Task: estimate the r2SCAN+rVV10 result for an inhibitor layer of ethanethiol (bound by EtSH + OH* → C2H5S* + H2O) on a-Al2O3 (7.2 OH/nm²) (1.11 nm² cell) (remark: this method missed its lab check on layers' densities and losses; one patch of a glass that a learned potential made; the full layer is unfavourable at 200 °C and 100 Pa; the slab has a lower form).
Answer: saturation coverage θ_sat (filled until no sites remain or further molecules gain over 0.5 eV less than the first) 4.5 molecules per nm²

Task: estimate the HSE06-D3(BJ)//r2SCAN+rVV10 result for an inhibitor layer of aniline (bound by aniline → C6H6N* + H*, opening a bond of the surface) on Si0.5Ge0.5(100)-2×1 surface with one hydrogen atom bonded to each end of every dimer (1.22 nm² cell) (remark: r2SCAN+rVV10 missed its lab check on layers' densities and losses; this layer may not form).
Answer: saturation coverage θ_sat (filled until no sites remain or further molecules gain over 0.5 eV less than the first) 3.3 molecules per nm²

Task: estimate the rev-vdW-DF2//r2SCAN+rVV10 result for an inhibitor layer of hexafluoroacetylacetone (enol) (bound by Hhfac → C5HO2F6* + ½ H2) on clean copper (111) surface (1.48 nm² cell) (remark: r2SCAN+rVV10 missed its lab check on layers' densities and losses).
Answer: saturation coverage θ_sat (filled until no sites remain or further molecules gain over 0.5 eV less than the first) 2.7 molecules per nm²

Task: estimate the ωB97M-V//r2SCAN+rVV10 result for an inhibitor layer of pivalic acid (bound by tBuCOOH + NH2* → C5H9O2* + NH3) on amorphous Si3N4 film surface with NH2 and NH site densities of 4.3 and 4.3 nm⁻², respectively (1.16 nm² cell) (remark: r2SCAN+rVV10 missed its lab check on layers' densities and losses; one patch of a glass that a learned potential made; the slab has a lower form).
Answer: saturation coverage θ_sat (filled until no sites remain or further molecules gain over 0.6 eV less than the first) 3.4 molecules per nm²